Formula  Symmetry  Case  Method  Remark  Result
SrMgAl3  I-4m2  -  rSCAN  doubtful: it includes the strain energy of another functional's geometry  ΔE<sub>f</sub> -0.25 eV per atom
Li<sub>2</sub>Zn<sub>2</sub>AsP  Cm  +2.4% uniaxial strain along [100]  DFT (PBEsol)  -  frequency of the lowest Γ-point optical mode (negative values denote imaginary frequencies) 84.14 cm^-1
Zr<sub>2</sub>N<sub>2</sub>O  I4/mmm  -  DFT (PBEsol)  without LO-TO splitting  highest-frequency Γ mode without LO–TO splitting 750 cm^-1
Mg3BN3  P63/mmc  -  DFT (LDA)  -  calculated lowest direct band-gap energy E<sub>dir</sub> 1.333 eV
La<sub>2</sub>W<sub>4</sub>SiGe<sub>3</sub>C<sub>2</sub>  I4mm  -  PET-OMAD-S (machine-learned potential)  -  ΔE<sub>f</sub> -0.35 eV per atom
HfV<sub>3</sub>N<sub>4</sub>  Pmm2  -  DFT (PBEsol)  -  V/N 9.1 A^3/atom
LuScN<sub>2</sub>  C2/m  -  hybrid DFT (HSE06)  -  calculated E<sub>gap</sub> 0.86 eV
MgSc<sub>3</sub>Ir<sub>2</sub>  P4/mmm  -  DFT (PBEsol)  -  ΔE<sub>f</sub> -0.71 eV per atom
Sr<sub>2</sub>PBr  I4<sub>1</sub>/amd  -  DFT (PBEsol)  -  incompressibility 34 GPa
Li<sub>2</sub>TlGaS<sub>4</sub>  I-4  -  DFT (r2SCAN)  -  V/N 21.8 A^3/atom
TaWCo<sub>6</sub>  P4/mmm  -  EAM (force field)  -  incompressibility 213 GPa
ScPtAs  F-43m  -  PET-OMAD-S (machine-learned potential)  -  G<sub>Hill</sub> 45.57 GPa; Young's modulus E in the Hill approximation 121.5 GPa; elastic modulus C<sub>11</sub> 160.4 GPa; elastic modulus C<sub>12</sub> 101.2 GPa; elastic modulus C<sub>44</sub> 60.90 GPa; ν (Hill average) 0.333
AlSiO<sub>3</sub>  P-31m  -  DFT (PBEsol)  -  conduction-band effective mass 1.06 m0
Sc<sub>3</sub>GeSe<sub>2</sub>  Immm  +3% uniaxial strain along [100]  DFT (LDA)  -  near-Fermi-level density of states (DOS, window half-width ≈ 0.2 eV) 0.332 states/eV per atom; E<sub>strain</sub> 6.363 meV per atom; σ<sub>uniaxial</sub> (tensile > 0) 3.502 GPa
Y<sub>3</sub>Ru<sub>2</sub>Pt  P4/mmm  on the lattice of Y3Ru2Ni  DFT (r2SCAN)  doubtful  ω<sub>p</sub> (basal plane) 4.384 eV
orthorhombic indium monosulfide  -  -  PET-OMAD-S (machine-learned potential)  -  G<sub>Hill</sub> 19.88 GPa; Young's modulus E in the Hill approximation 49.34 GPa; ν (Hill average) 0.241; v<sub>L</sub> (polycrystal) 3.320 km s⁻¹; polycrystalline transverse sound velocity 1.939 km s⁻¹; Debye temperature from elastic wave velocities 224.9 K
Zr<sub>3</sub>Sn  Pm-3m  -  DFT (PBEsol)  -  frequency of the lowest Γ-point optical mode (negative values denote imaginary frequencies) 148.9 cm^-1
CaHOF  Pmn21  -  r²SCAN+D3(BJ)  -  ΔE<sub>f</sub> -2.87 eV per atom
Cd<sub>3</sub>ZnS<sub>2</sub>Te<sub>2</sub>  Pmm2  -  DFT (PBEsol)  -  incompressibility 53 GPa
ScGa<sub>2</sub>AlN<sub>4</sub>  Cmmm  +3% biaxial strain in the (010) plane  DFT (PBEsol)  without LO-TO splitting  highest-frequency Γ mode without LO–TO splitting 677 cm^-1
Mg3ZnTe4  P-43m  -  hybrid DFT (HSE06)  -  calculated E<sub>gap</sub> 2.77 eV
ZrTiS6  Pm  -  rVV10  -  V/N 20.3 A^3/atom
Hg<sub>3</sub>In<sub>3</sub>As<sub>2</sub>PSe<sub>3</sub>  Cm  +4.5% biaxial strain in the (010) plane, other dimensions held  DFT (PBEsol)  without LO-TO splitting  highest-frequency Γ mode without LO–TO splitting 279 cm^-1
SrPt<sub>2</sub>Zn<sub>3</sub>  P6/mmm  -  hybrid DFT (HSE06)  -  near-Fermi-level density of states (DOS, window half-width ≈ 0.2 eV) 0.319 states/eV per atom
Pb<sub>3</sub>Bi<sub>2</sub>Se<sub>6</sub>  R-3m  -  r²SCAN+rVV10  -  lattice parameter along the a axis 4.243 Å; c-axis length 61.27 Å; D<sub>calc</sub> 7.893 g/cm³; mean nearest-neighbour distance 2.979 Å
NaFeS<sub>3</sub>  R-3  -  DFT (PBEsol)  -  frequency of the lowest Γ-point optical mode (negative values denote imaginary frequencies) 56.82 cm^-1
InGa4P3As2  R3m  +1% uniaxial strain along [11-20]  DFT (PBEsol)  without LO-TO splitting  highest-frequency Γ mode without LO–TO splitting 372 cm^-1
In<sub>2</sub>Al<sub>3</sub>As<sub>3</sub>Sb<sub>2</sub>  Imm2  -  PET-OMat-S (machine-learned potential)  -  G<sub>Hill</sub> 27.08 GPa; Young's modulus E in the Hill approximation 69.22 GPa; ν (Hill average) 0.278; theoretical Vickers hardness (H<sub>v</sub>, empirical model) 4.089 GPa; v<sub>L</sub> (polycrystal) 4.398 km s⁻¹; polycrystalline transverse sound velocity 2.438 km s⁻¹
Y2ScCu3O6  C2/m  -  DD-r²SCANH  -  calculated E<sub>gap</sub> 4.34 eV
RuRhP  F-43m  -  SevenNet-l3i5 (machine-learned potential)  -  V/N 14.6 A^3/atom
Na<sub>2</sub>AsH  I4mm  -  MS2  -  V/N 21.6 A^3/atom
YInN<sub>2</sub>  I4<sub>1</sub>/amd  -  DFT (PBEsol)  -  ΔE<sub>f</sub> -0.87 eV per atom